a mean-field microkinetic model on optB88-vdW//rev-vdW-DF2 (worse than guessing on published processes) run on thermally activated (plasma-free) ALD of CoSi2 on CoSi2(111) with Si termination, half-cycles in the order CoCl2, SiH2I2, doses: 10 Pa for 2 s then 100 Pa for 10 s, with 5 s purges (remark: this model missed its lab check; growth from the precursor alone may be false; some by-products' volatility is assumed; saturation is unsure, as dense layers rebuild the surface; no growth of CoSi2; that may be false, as this functional puts deposition too far uphill) finished: net Co growth per cycle at 300 °C = 0.15 atoms/nm², net Si growth per cycle at 300 °C = 0.00 atoms/nm²
a mean-field microkinetic model on rev-vdW-DF2 (worse than guessing on published processes) run on thermal ALD of CoSi on Co/Si-terminated CoSi(100) from Co(Me-amd)2, then SiHCl3, then H2, doses: 10 Pa for 2 s then 100 Pa for 10 s then 100 Pa for 10 s, with 5 s purges, Me-amd: N,N'-dimethylacetamidinate (remark: this model missed its lab check; growth from the precursor alone may be false; the precursor already loosens a ligand as it lands; the model has no sink for the precursor's carbon, so any that stays limits growth; by-products leave only because the model's crowding weakens their binding; unlimited, CVD-like growth from an endless supply of gas, off the film's composition, with solid C favoured) finished: net Co growth per cycle at 400 °C = 72000 atoms/nm², net Si growth per cycle at 400 °C = 1.3 atoms/nm²